When BaAg2GeS4 (I222) is calculated with DFT-PBEsol, the lowest optical-branch frequency at the BZ center (negative for an imaginary mode) is 44.54 cm-1.

When YHBrI (P6₃mc) (external pressure of 3 GPa) is calculated with HSE06+D3, the calculated direct band gap is 4.185 eV.

We ran DFT-r2SCAN on PbCaLi₂Br₆ (R3) and found that its lattice parameter a is 7.187 Å, its unit-cell parameter c is 19.43 Å, its mass per unit volume is 4.246 g cm⁻³, its average nearest-neighbour interatomic distance is 2.743 Å and its average distance between Li and its 6 nearest neighbours is 2.795 Å.

When TlMgP (P4/nmm) is calculated with DFT-PBEsol, the lowest optical-branch frequency at the BZ center (negative for an imaginary mode) is 50.00 cm-1.

When B₂PN (P4̄m2) is calculated with DFT-PBEsol, the Debye temperature from elastic constants is 1303 K.

We ran Stillinger-Weber (force field) on Cd2Hg2ZnSe5 (Cm) and found that its lowest optical-branch frequency at the BZ center (negative for an imaginary mode) is 52.67 cm-1.

We ran DFT-HSE06 on Li2BaHfO4 (I-42m) and found that its calculated direct band gap is 5.728 eV.

We ran r2SCAN+rVV10 on V₂MoS₆ (R3̄) (in the MoSn₂S₆ lattice) and found that its calculated band gap is 0.0 eV.